Simulation summary

We ran PET-MAD-S 1.6+D3(BJ) (machine-learned potential) on trigonal Mo₂S₂SeTe (space group P3m1, trigonal) (biaxial ε∥ = +3%, (0001) plane) and found that its mean atomic volume is 21.1 Å³/atom.
When orthorhombic HfSnSi₂O₈ (space group Immm, orthorhombic) is calculated with GW (G0W0@PBE), the calculated minimum direct band gap is 4.520 eV.
We ran PBE0@PBE on trigonal WMo₂S₆ (space group P3m1, trigonal) (-1% [112̄0] uniaxial strain) and found that its calculated minimum direct band gap is 2.872 eV.
We ran PET-OMat-S (machine-learned potential) on NiCuAl2 (space group P4/mmm) (+2% uniaxial strain along [001]) (remark: without LO-TO splitting) and found that its ω_max(Γ) is 333 cm^-1.
When a freestanding sheet of LiAlI₄ is calculated with DFT (PBE), the calculated minimum direct band gap is 1.919 eV.
We ran PBE+D3(BJ) on RbGeBrI2 (space group Cm) and found that its calculated minimum direct band gap is 0.762 eV.
When B2 RhAl (space group Pm3̄m, cubic) is calculated with DFT (PBEsol) (remark: without LO-TO splitting), the ω_max(Γ) is 288 cm^-1.
Measurements on Li2O (Fm-3m) find a band gap of 8.0 eV (single crystal). We ran r2SCAN meta-GGA on cubic Li₂O (space group Pn3̄m, cubic) and found that its calculated band-gap energy is 3.29 eV.
We ran EAM (force field) on FeCo3 (space group Pmmm) (-2% uniaxial strain along [010]) and found that its mean atomic volume is 11.2 Å³/atom.
When CaMgCo2Al8 (space group Cmmm) (-1% biaxial strain in the (001) plane) is calculated with r2SCAN meta-GGA (remark: doubtful: it includes the strain energy of another functional's geometry), the strain energy is -1.738 meV per atom.
We ran DFT (PBEsol) on monoclinic Zr₃NiSi₄ (space group Pm, monoclinic) and found that its mean atomic volume is 16.2 Å³/atom.
We ran vdW-DF-cx on orthorhombic WTiO₄ (space group Pmn2₁, orthorhombic) (pressure: 4 GPa) and found that its mean atomic volume is 10.7 Å³/atom.